Computed values

r2SCAN+rVV10 run on wz-ZnO:Li,Al with 16.7% Li and 16.7% Al as percentages of all cation sites, no applied stress, one SQS realization with cell contents Zn32Li8Al8O48, uniformly poled (one domain) (remark: this method missed its lab check) finished: piezoelectric tensor component d33 = 13.3 pm/V, piezoelectric tensor component d31 = -6.1 pm/V, piezoelectric tensor component d15 = -12.4 pm/V, substrate-clamped piezoelectric response d33,f along c = 7.28 pm/V
DFT-HSE06 run on wz-GaN:Li,Ti with 2.08% Li and 4.17% Ti as percentages of all cation sites, no applied stress, one SQS realization with cell contents Ga45Ti2LiN48, uniformly poled (one domain) (remark: the same calculation in r2SCAN+rVV10 missed its lab check) finished: piezoelectric tensor component d33 = 2.9 pm/V, piezoelectric tensor component d31 = -1.4 pm/V, piezoelectric tensor component d15 = -2.8 pm/V, substrate-clamped piezoelectric response d33,f along c = 2.14 pm/V